Computed values

With r2SCAN, we obtain for Y3Os on amorphous SiO2 (remark: a learned potential made the glass) an effective work function of 3.156 eV and a work function of the parted electrode of 2.805 eV.

Calculations on crystalline Ti$_3$Ir on a-HfO$_2$, interfacial oxygen 2 nm⁻² with r2SCAN (remark: a learned potential made the glass; this method failed its lab check) yield an effective work function of 3.632 eV.

Calculations on crystalline Mo$_3$Nb on a-HfO$_2$, interfacial oxygen 7 nm⁻² with r2SCAN (remark: a learned potential made the glass; this method failed its lab check) yield an effective work function of 4.400 eV.

Calculations on crystalline TiN on a-HfO$_2$ with r2SCAN (remark: a learned potential made the glass; this method failed its lab check) yield an effective work function of 3.718 eV.

Calculations on largely disordered SrW on amorphous HfO2 with r2SCAN (remark: a learned potential made the glass; this method failed its lab check) yield an effective work function of 3.294 eV.

Calculations on MoTa on a-SiO$_2$ with r2SCAN (remark: a learned potential made the glass) yield an effective work function of 3.926 eV and a work function of the parted electrode of 3.966 eV.

With r2SCAN, we obtain for crystalline Ta$_3$Tl on a-Al$_2$O$_3$ (remark: a learned potential made the glass; this method failed its lab check) an effective work function of 4.174 eV.

With r2SCAN, we obtain for largely disordered RuZr on amorphous Al2O3 with 4.5 O/nm² between them (remark: a learned potential made the glass; this method failed its lab check) an effective work function of 3.734 eV.

Calculations on crystalline Mo$_3$TiN$_4$ on a-HfSiO$_4$, interfacial oxygen 7 nm⁻² with r2SCAN (remark: a learned potential made the glass; this method failed its lab check) yield an effective work function of 5.934 eV.

Calculations on crystalline Ni3Ta on amorphous HfSiO4 with 7 O/nm² between them with r2SCAN (remark: a learned potential made the glass; this method failed its lab check) yield an effective work function of 4.853 eV.

Calculations on OsW on amorphous HfO2 with r2SCAN (remark: a learned potential made the glass; this method failed a lab check: effective work function on HfO₂) yield an effective work function of 4.207 eV.

Calculations on crystalline Ag$_3$Ni on a-Al$_2$O$_3$, interfacial oxygen 4.5 nm⁻² with r2SCAN (remark: a learned potential made the glass; this method failed its lab check) yield an effective work function of 5.979 eV.

With r2SCAN, we obtain for Sc$_3$W on a-SiO$_2$ (remark: a learned potential made the glass) an effective work function of 3.265 eV, a work function of the parted electrode of 3.004 eV and a unrelaxed work of separation of 3.890 J/m².

Calculations on TaTi on a-ZrO$_2$ with r2SCAN (remark: a learned potential made the glass; this method failed a lab check: effective work function on HfO₂) yield an effective work function of 3.829 eV.

Calculations on Sn3Ir on amorphous SiO2 with r2SCAN (remark: a learned potential made the glass) yield an effective work function of 4.270 eV, a work function of the parted electrode of 4.311 eV and a unrelaxed work of separation of 0.082 J/m².

Calculations on crystalline Ni3Ta on amorphous HfO2 with 4.5 O/nm² between them with r2SCAN (remark: a learned potential made the glass; this method failed its lab check) yield an effective work function of 4.305 eV.

With r2SCAN, we obtain for largely disordered TcZr on amorphous ZrO2 with 7 O/nm² between them (remark: a learned potential made the glass; this method failed its lab check) an effective work function of 3.567 eV.

Calculations on crystalline NbZrN2 on amorphous HfO2 with 2 O/nm² between them with r2SCAN (remark: a learned potential made the glass; this method failed its lab check) yield an effective work function of 4.138 eV.

With r2SCAN, we obtain for crystalline Pd$_3$Ni on a-Al$_2$O$_3$, interfacial oxygen 4.5 nm⁻² (remark: a learned potential made the glass; this method failed its lab check) an effective work function of 6.100 eV.

Calculations on crystalline Ti$_3$TaC$_4$ on a-Al$_2$O$_3$, interfacial oxygen 7 nm⁻² with r2SCAN (remark: a learned potential made the glass; this method failed its lab check) yield an effective work function of 4.266 eV.

Calculations on crystalline MoV on amorphous HfO2 with 4.5 O/nm² between them with r2SCAN (remark: a learned potential made the glass; this method failed its lab check) yield an effective work function of 4.221 eV.

Calculations on largely disordered Cd3Al on amorphous Al2O3 with 7 O/nm² between them with r2SCAN (remark: a learned potential made the glass; this method failed its lab check) yield an effective work function of 4.517 eV.

With r2SCAN, we obtain for Ir$_3$Cd on a-SiO$_2$ (remark: a learned potential made the glass) an effective work function of 4.023 eV, a work function of the parted electrode of 4.144 eV and a unrelaxed work of separation of 0.377 J/m².

Calculations on Mn3Ca on amorphous SiO2 with r2SCAN (remark: a learned potential made the glass) yield an effective work function of 2.968 eV, a work function of the parted electrode of 2.572 eV and a unrelaxed work of separation of 2.170 J/m².